DFT results

InAlO₃ (space group R3c, rhombohedral) | SevenNet-l3i5 (machine-learned potential) | shear modulus (Hill average): 91.93 GPa | Young's modulus (Hill average): 233.1 GPa | elastic constant C11: 346.6 GPa | elastic constant C12: 144.8 GPa | elastic constant C13: 82.42 GPa | elastic constant C33: 238.8 GPa
Zr2CS MAX phase (space group P63/mmc), +2.4% biaxial strain in the (11-20) plane, other dimensions held | r2SCAN | density of states within about 0.2 eV of the Fermi level: 0.205 states/eV per atom | energy relative to the unstrained cell: 22.09 meV/atom | mean in-plane stress, positive in tension: 9.073 GPa